Computed values

At the HSE06+D3 level, Ag2HgSnTe3S (Cm, no. 8) shows a magnetic moment of 0.00 μB per atom.